We ran r2SCAN+rVV10 on Au2O(SeO3)2 (space group #32) and found that its in-plane conduction-band effective mass is 0.85 m_e, its n-type DOS effective mass is 1.1 m_e, its effective DOS N_c (T = 300 K) is 3e+19 cm⁻³, its energy difference between the first and second conduction bands is 0.35 eV, its effective hole mass is 34 m_e and its hole effective mass parallel to the layers is 32 m_e.
When ThBr3Cl (space group #12) is calculated with r2SCAN+rVV10, the in-plane conduction-band effective mass is 9.9 m_e, the n-type DOS effective mass is 4.0 m_e, the effective DOS N_c (T = 300 K) is 2e+20 cm⁻³, the energy difference between the first and second conduction bands is 0.09 eV, the effective hole mass is 1.5 m_e and the hole effective mass parallel to the layers is 1.1 m_e.
We ran r2SCAN+rVV10 on TlScI4 (space group C2/m) and found that its in-plane conduction-band effective mass is 0.87 m_e, its n-type DOS effective mass is 2.9 m_e, its effective DOS N_c (T = 300 K) is 1.2e+20 cm⁻³, its energy difference between the first and second conduction bands is 0.74 eV, its effective hole mass is 0.60 m_e and its hole effective mass parallel to the layers is 0.47 m_e.
When EuYbI4 (space group P2/m) is calculated with r2SCAN+rVV10, the in-plane conduction-band effective mass is 0.45 m_e, the n-type DOS effective mass is 0.60 m_e, the effective DOS N_c (T = 300 K) is 1.2e+19 cm⁻³, the E(next same-spin CB) − E(lowest CB) is 0.15 eV, the energy separation to the opposite-spin conduction band minimum is 0.30 eV and the m*_DOS,h is 35 m_e.